Calculated properties

Cu$_{2}$Zr$_{2}$GeSiSb$_{2}$ (space group P-4m2, no. 115), Zr$_{\mathrm{Ge}}$[0], 32-atom cell, chemical potentials of the pure elements
functional: r2SCAN+D3(BJ)
remark: doubtful: it includes the strain energy of another functional's geometry
formation energy: 2.10 eV

TiZr$_{2}$N$_{2}$ (010) (space group C2/m, no. 12), d$_{slab}$ = 9.2 Å
functional: HISS
density of states within about 0.2 eV of the Fermi level: 0.289 states/eV per atom

Ga$_{2}$Ru$_{2}$Sc (space group P4/mbm, no. 127), v$_{\mathrm{Sc}}$[0], 30-atom cell, chemical potentials of the pure elements
functional: PBEsol
remark: doubtful: the cell's symmetry or starting geometry may have kept it from a lower structure
formation energy: 0.72 eV

MgO, Ga$_{\mathrm{Mg}}$, substitution level 1/16
functional: HSE06
substitution energy: 5.08 eV

In2AlAs3 (space group C2221)
functional: PET-OMAD-S (machine-learned potential)
remark: without LO-TO splitting
highest zone-center phonon: 338 cm⁻¹

NbTa$_{2}$K$_{3}$O$_{9}$ (space group Cmmm, no. 65), v$_{\mathrm{O}}$[0] (site 2 of 4), simulation box of 30 atoms
functional: r²SCAN
mean outward shift of the defect site's first shell of neighbours: 0.057 Å
largest shift of a host atom: 0.073 Å

AlIn$_{2}$Zr$_{3}$ (space group P4/mmm, no. 123), Tl$_{\mathrm{Al}}$, substitution level 1/4
functional: r2SCAN+SOC
remark: doubtful: it includes the strain energy of another functional's geometry
substitution energy: 0.74 eV

Bi$_{2}$ZnO$_{6}$ (11-20) (space group P-31m, no. 162), d$_{slab}$ = 8.2 Å
functional: HSE06
electron affinity: 6.69 eV